| formula | space group | system | functional | result |
|---|---|---|---|---|
| TiTa2Mo | No. 71 | W incorporated on the Ta sublattice (WTa), sublattice concentration 1/18 | r²SCAN | cell length a 3.244 angstrom; b 4.604 angstrom; lattice constant c 9.121 angstrom; average nearest-neighbor distance at the 14-coordinate dopant site 2.980 angstrom; per-atom volume change ΔV/V0 -0.461 % |
| MgHg2ZnS4 | No. 156 | Cd incorporated on the Hg sublattice (CdHg) (site 2 of 2), 25% Cd-doped | HSE06 | cell length a 4.052 angstrom; lattice constant c 13.25 angstrom; average nearest-neighbor distance at the 4-coordinate dopant site 2.524 angstrom; per-atom volume change ΔV/V0 -0.240 % |
| BaPd3Ga2 | P6/mmm | - | r²SCAN | cell length a 5.813 angstrom; lattice constant c 3.947 angstrom |
| Sc2GaAlN4 | No. 10 | In incorporated on the Al sublattice (InAl), sublattice concentration 1/4 | r²SCAN | cell length a 5.286 angstrom; b 3.106 angstrom; lattice constant c 5.382 angstrom; average nearest-neighbor distance at the 6-coordinate dopant site 2.235 angstrom; per-atom volume change ΔV/V0 2.814 % |